- SrCu3O4 in Pm-3n: r2SCAN+U, quasi-harmonic to first order average linear thermal expansion coefficient at 300 K (r2SCAN+U) 9.6 ×10⁻⁶ K⁻¹, linear expansion coefficient α averaged over 300–1000 K using r2SCAN with a Hubbard U correction 11.2 ×10⁻⁶ K⁻¹, Grüneisen γ (r²SCAN+U, 300 K) 1.45, αK_T at 300 K from r²SCAN+U 4.30 MPa/K
- monoclinic AlMoO3 in P2_1/m, no. 11, temperature: 300, mass of: Mo, mass: 27.0: Boltzmann equation in r2SCAN+U, with Mo's mass set to 27 (remark: without scattering by spins) b-axis κL at 300 K (r2SCAN+U, phonon BTE, one element's mass altered) 56.77 W/(m·K), κph ∥ c (300 K, phonon BTE, r2SCAN+U, mass of one atomic species changed) 20.41 W/(m·K)